crystal  space group  theory  remark  result
ScOBr on PdS2  -  r2SCAN+rVV10 with HSE06 band edges  this method failed a lab check: barrier for holes  valence band offset (PdS2 relative to ScOBr) 1.89 eV
Fm-3m Xe(110) on Pnnm InS(101)  -  r2SCAN+rVV10  -  work of separation per unit area 0.142 J/m^2; closest atomic contact across the interface 3.91 Å; dipole potential step across the interface -0.160 eV
monoclinic NdS2(010)/cubic BaSnO3(100) heterostructure, fit 2  -  r2SCAN+rVV10 with HSE06 band edges  4f levels left out  valence band offset (NdS2 relative to BaSnO3) 2.42 eV; conduction band offset (NdS2 relative to BaSnO3) 0.851 eV
PbO/WSi2N4 van der Waals heterostructure  -  r2SCAN+rVV10 with HSE06 band edges  -  conduction band offset (PbO relative to WSi2N4) 1.25 eV
cubic TiPtGe(110)/hexagonal WSe2(0001) junction  -  r2SCAN+rVV10  -  work of separation per unit area 0.726 J/m^2; closest atomic contact across the interface 2.60 Å; dipole potential step across the interface 0.218 eV
orthorhombic Rb2P3(111)/cubic Si(111) junction  -  r2SCAN+rVV10  -  closest atomic contact across the interface 2.32 Å
Fe3In(100) surface  Pmmn  DFT-r2SCAN  -  vacuum work function 4.6 eV
BaTi on amorphous HfO2  -  DFT-r2SCAN  a learned potential made the glass; this method failed a lab check: effective work function on HfO₂  Φ_m,eff 3.24 eV
cubic ZnAl2O4(110)/cubic PbTiO3(110) heterostructure, fit 2  -  r2SCAN+rVV10 with HSE06 band edges  -  valence band offset (ZnAl2O4 relative to PbTiO3) -0.543 eV; conduction band offset (ZnAl2O4 relative to PbTiO3) 2.79 eV
P4/mmm FePd(101) on P42/mnm TiO2(101)  -  r2SCAN+rVV10 with HSE06 band edges  this method failed a lab check: a barrier's change between two metals on one substrate  Schottky barrier height for electrons 0.481 eV; Schottky barrier height for holes 2.89 eV
fcc Pt(111)/rhombohedral Ca2PI(0001) junction  -  r2SCAN+rVV10  -  closest atomic contact across the interface 2.57 Å; dipole potential step across the interface 0.954 eV
cubic NbRuSb(110)/tetragonal CuGaS2(110) junction  -  r2SCAN+rVV10  -  work of separation per unit area 1.73 J/m^2; closest atomic contact across the interface 2.39 Å; dipole potential step across the interface -0.964 eV